DFT results

compound	symmetry	case	theory	result
Sn<sub>2</sub>SSe<sub>3</sub>	P2/m	2D sheet, 1L nanosheet	HSE06 hybrid DFT	computed direct band gap 1.700 eV
Ge<sub>3</sub>S<sub>2</sub>I<sub>2</sub>	C2/m	2D sheet, layer count 2	DFT-LDA	computed direct band gap 1.002 eV
yttrium indium selenide (YInSe<sub>2</sub>)	R3m	(11-20) slab, 6.1 Å thick film	HISS	computed direct band gap 2.184 eV
lanthanum bismuth oxide (LaBiO<sub>4</sub>)	C2/c	-	r2SCAN meta-GGA	computed direct band gap 1.503 eV
RbKSe5	Cm	-	HISS	computed direct band gap 2.218 eV; hole effective mass (harmonic mean over directions) 0.539 m_e
InGa3Al2N6	P31m	(10-10) surface, 9.6 Å film	r²SCAN+rVV10	computed direct band gap 2.280 eV
cadmium mercury sulfide (CdHgS<sub>2</sub>)	R3m	-	HSE06@PBE	computed direct band gap 1.041 eV
barium hafnium sulfide (BaHfS<sub>3</sub>)	R-3c	-	HSE06 hybrid DFT	computed direct band gap 1.995 eV
copper indium aluminum telluride (Cu<sub>2</sub>InAlTe<sub>4</sub>)	I-42m	(100) slab, 6.1 Å thick film	HISS	computed direct band gap 2.074 eV
barium tin oxide (Ba<sub>2</sub>Sn<sub>3</sub>O<sub>8</sub>)	C2/m	(110) slab, 5.7 Å thick film	DFT-LDA	computed direct band gap 2.192 eV
SrWO4	-	(010) film, about 12 Å thick (on the ordered crystal's own axes), with S for the outermost O	HISS	computed direct band gap 3.285 eV
RbSbTe<sub>2</sub>	R3m	-	HSE06 hybrid DFT	computed direct band gap 1.704 eV; hole effective mass (harmonic mean over directions) 0.887 m_e
Cs<sub>2</sub>SnBrI<sub>3</sub>(100) slab	Immm	14.4 Å thick film	HSE06 hybrid DFT	computed direct band gap 1.785 eV
CaHOAt(010) slab	C2/m	10.4 Å thick film	GGA-PBEsol	computed direct band gap 3.190 eV
HgAsP	R3m	-	r2SCAN meta-GGA	computed direct band gap 1.460 eV
thallium copper hafnium selenide (Tl<sub>2</sub>Cu<sub>2</sub>HfSe<sub>4</sub>)	C2/m	(010) slab, 3.8 Å thick film	HISS+SOC	computed direct band gap 2.114 eV